Simulation summary

## sodium lutetium palladium oxide NaLuPd6O8 (Pm-3), neutral Na antisite on the Pd site, 32-atom cell, chemical potentials of the pure elements
HSE06 results
remark: doubtful: it includes the strain energy of another functional's geometry
defect formation energy: -0.80 eV

## uranium iridium silicide UIrSi3 (I4mm), neutral U-site vacancy, 25-atom cell, chemical potentials of the pure elements
MACE-MPA-0 (machine-learned potential) results
defect formation energy: 2.33 eV